DFT results

Within HISS, a Si vacancy near the SiO2-covered polar faces of 4H-SiC (at a depth of 3.2 Å in 4H-SiC, measured from interface 1 between its Si face (0001) and SiO2) (remark: one site in one model; the same calculation in HSE06 missed its lab check) is found to have a transition level above valence band of 4H-SiC (-1/-2) of 2.62 eV and a transition level above valence band of 4H-SiC (-2/-3) of 3.11 eV.